{"compound": "clean Ru(0001)", "system": "surface Ru atom (bonded to 9 Ru, and to N of the adsorbate; 0.1 Å above the adsorbate-free surface's top heavy atom; one of 3 alike) beside intact adsorbed NO, adsorbed at an areal density of 0.99/nm²", "method": "r²SCAN ΔSCF on r²SCAN+rVV10 geometries", "EB(Ru 3d5/2) (EF = 0, calibrated to one experimental line) [eV]": 279.73, "Ru 3d5/2 CLS relative to the substrate component [eV]": -0.27, "initial-state component of the Ru 3d5/2 binding energy shift with respect to the substrate line [eV]": -0.22, "Ru 3d5/2 final-state shift vs. the substrate line [eV]": -0.05}
{"compound": "bare RuAl(110)", "system": "surface Ru atom (bonded to 6 Al and 4 Ru, and to Br of the adsorbate; 0.1 Å above the adsorbate-free surface's top heavy atom; one of 4 alike) beside reacted Br2 (split into 2 × Br (on Ru)), coverage 1.00 per nm²", "method": "RPBE ΔSCF on r²SCAN+rVV10 geometries", "remark": "its lab check passed, but had no case like this; its calibration, in a metal, may not carry over; other products may be lower", "EB(Ru 3d5/2) (EF = 0, calibrated to one experimental line) [eV]": 278.77}